First-principles data

- bare Co(0001), surface Co atom (bonded to 9 Co, and to O of the adsorbate; 0.1 Å above the adsorbate-free surface's top heavy atom) beside intact adsorbed H2O2, coverage 1.19 per nm²: RPBE ΔSCF on r²SCAN+rVV10 geometries (remark: its calibration, in a metal, may not carry over; at best metastable, as a reacted form is lower; about the mean of a spin-split line) Co 2p3/2 BE (vs. E_F, one-point calibration to experiment) 778.18 eV